First-principles data

Within PBEsol, Ta substituting for Bi in MgBi2O6 (space group P42/mnm) (1 in 8) is found to have a substitution energy of -6.94 eV. Cd substituting for In (next to 3 Bi, 6 In and 3 Sn) in In3SnBi (space group C2/m) (1 in 18) was studied in PBEsol (remark: doubtful), where its DOS within ~0.4 eV of E_F equals 0.457 states/eV per atom. Within PBEsol, a V_Si^{0} center (next to 2 Ge, 4 Mo, 4 Ru and 4 Si) in Mo2Ru3Si3Ge2 (space group P2/m) (simulation box of 30 atoms) is found to have a DOS within ~0.4 eV of E_F of 0.627 states/eV per atom. A Ru_W^{0} center in WRuO4 (space group Cmmm) (24 atoms per supercell, pure elements as reference) was studied in r2SCAN, where its E_form equals 2.41 eV. Ru substituting for In in Pd3In (space group Pm-3m) (1 in 8) was studied in r2SCAN (remark: doubtful), where its total spin moment m_s of the cell equals 2.867 Bohr magnetons. Within LDA, Ge3S2I2 (space group C2/m) is found to have a directionally averaged hole effective mass (harmonic mean) of 0.175 m_e. Within HSE12s, a (11-20)-oriented surface of YSc2S3 (space group P-3m1) (5.6-Å-thick slab) (remark: doubtful: it includes the strain energy of another functional's geometry) is found to have a surface energy per unit area of 1.03 J m⁻². TiTa2NbC4 (space group P4/mmm) was studied in r2SCAN+SOC (remark: doubtful), where its DOS within ~0.2 eV of E_F equals 0.331 states/eV per atom. A V_Pd^{0} center (site 2 of 4) in TiPd9Al2 (space group P4/mmm) (simulation box of 48 atoms) was studied in HSE06, where its DOS within ~0.4 eV of E_F equals 0.339 states/eV per atom. Within PET-MAD-S 1.6+D3(BJ) (machine-learned potential), Hg7BiO8 (space group Cm) (two solute atoms far from each other) is found to have an energy of the pair relative to the two isolated defects of -0.338 eV. A (010)-oriented surface of ordered Mg0.4Cd0.6S0.4Se0.6 (space group Cm) (4.2-Å-thick slab) was studied in HISS (remark: doubtful: it includes the strain energy of another functional's geometry), where its surface energy per unit area equals 0.38 J m⁻². AgCu4Al3 (space group Pmma) was studied in LDA, where its DOS within ~0.4 eV of E_F equals 0.237 states/eV per atom. A (110)-oriented surface of Zn3Al (space group P4/mmm) (11.8-Å-thick slab) was studied in mBEEF, where its DOS within ~0.2 eV of E_F equals 0.314 states/eV per atom. A Sb_Se center (site 1 of 4) in TaMoS2Se2 (space group P3m1) (sublattice concentration 1/12) was studied in HSE06+D3(BJ) (remark: doubtful: it includes the strain energy of another functional's geometry), where its substitution energy equals 2.19 eV. Within HSE06, a (110)-oriented surface of V3Rh7 (space group C2/m) (14.5-Å-thick slab) is found to have a WF of 4.59 eV. Within r2SCAN, Sr2AgCu3As4 (space group P-4m2) is found to have a DOS within ~0.4 eV of E_F of 0.330 states/eV per atom. Within r2SCAN, a (100)-oriented surface of BaGa3Al (space group I4mm) (6.8-Å-thick slab) is found to have a surface energy per unit area of 0.79 J m⁻². Within PBEsol, LaYSn2 (space group Pm) is found to have a transverse acoustic velocity v_T in polycrystalline form of 2.246 km s⁻¹ and a Θ_D (elastic) of 243.0 K. Within vdW-DF3-opt1, a (11-20)-oriented surface of YPt2Ge (space group P6_3/mmc) (10.8-Å-thick slab) is found to have a WF of 4.23 eV. Within r2SCAN+rVV10, a Sn_Ni center in Ba3NiO4 (space group R-3c) (sublattice concentration 1/4) is found to have a total spin moment m_s of the cell of 6 Bohr magnetons and a maximum spin magnetic moment on a single atom of 1.400 Bohr magnetons. Within HSE06, ordered Ta0.2Nb0.8 (space group I4/m) is found to have a DOS within ~0.4 eV of E_F of 1.171 states/eV per atom. Within mBEEF, Ga substituting for Sn in Hf3Sn2S2Se8 (space group P-3m1) (1 in 6) (remark: doubtful: the moment doesn't fit the electron count, so bands are partly filled on this k-mesh) is found to have a theoretical widest gap in the density of states around E_F of 0.454 eV and a theoretical energy gap between occupied and unoccupied states of 0.000 eV. Within r2SCAN, a V_In^{0} center in LaPd3In2 (space group P6_3/mmc) (simulation box of 36 atoms) is found to have an average outward displacement of the defect's nearest neighbors of -0.074 Å and a largest host-atom relaxation distance of 0.488 Å. Within r2SCAN, a N_O center (4-fold site) in ordered Ba0.5Sr0.5SeO4 (space group R-3) (doped with 12.5% nitrogen) is found to have a theoretical widest gap in the density of states around E_F of 2.098 eV and a theoretical energy gap between occupied and unoccupied states of 1.402 eV. Within PBEsol, a (101)-oriented surface of Ta4FeZn (space group P4/mcc) (7.8-Å-thick slab) is found to have a DOS within ~0.2 eV of E_F of 1.160 states/eV per atom. Within MACE-MPA-0 (machine-learned potential), TiNb2Ga4 (space group I4/mmm) (remark: without LO-TO splitting) is found to have a highest optical phonon frequency at Γ of 212 1/cm. A V_Cs^{0} center in Cs2FeNiC6N6 (space group Fm-3m) (simulation box of 32 atoms) was studied in PBEsol+DMFT, where its largest long-lived d-shell local moment in the paramagnetic state equals 1.711 Bohr magnetons and its largest instantaneous d-electron local moment equals 1.795 Bohr magnetons. Within TM, a Ta_Np center in NpO2 (space group Fm-3m) (sublattice concentration 1/8) is found to have a total spin moment m_s of the cell of 22 Bohr magnetons and a maximum spin magnetic moment on a single atom of 3.264 Bohr magnetons. A (001)-oriented surface of Mg2YGa4 (space group C2/c) (14.4-Å-thick slab) was studied in PBEsol, where its theoretical electronic band gap equals 0.00 eV. Experiment gives undoped AlF3 (R-3c) a band gap of 11.0 eV (approximate value). Within rev-vdW-DF2, a neutral Al interstitial in AlF3 (space group Pm-3m) (64-atom cell) is found to have a theoretical widest gap in the density of states around E_F of 4.031 eV and a theoretical energy gap between occupied and unoccupied states of 0.000 eV. Within PET-MAD-S 1.6 (machine-learned potential), HfTi2C (space group Cmmm) is found to have a bulk modulus B of 138 GPa. ordered Hf1.5Ti0.5Pd (space group P4mm) was studied in PBEsol, where its DOS within ~0.2 eV of E_F equals 0.621 states/eV per atom, its polycrystalline shear modulus in the Voigt-Reuss-Hill approximation equals 60.90 GPa, its VRH Young's modulus equals 160.8 GPa, its elastic modulus C11 equals 234.4 GPa, its elastic modulus C12 equals 96.84 GPa and its elastic modulus C13 equals 127.3 GPa.